[PBEsol on HSE06 geometries] zinc blende gallium monophosphide, Te–O complex (Te_P–O_P), charge +1, spin 1/2, about C1 symmetry, nucleus: P with 4 Ga at 2.34 to 2.36 Å, 2.36 Å from the atom with the most spin (remark: this charge is never the stable one; the isotropic part lacks core polarization; in a test radical the isotropic part was over 25% off the all-electron value): isotropic component of the phosphorus-31 hyperfine tensor = 54.5 MHz, b(³¹P) (A∥ = a + 2b) = 11.7 MHz